HSEsol predicts that a freestanding sheet of InSbSSe₂ (P3m1, trigonal) (1 layer) (remark: doubtful) has a valence band maximum below the vacuum level of 5.68 eV.

r²SCAN gives neutral interstitial O in WIr₃ (Pm3̄m, cubic) (32-atom cell) a displacement d_max of the most displaced host atom of 0.233 Å.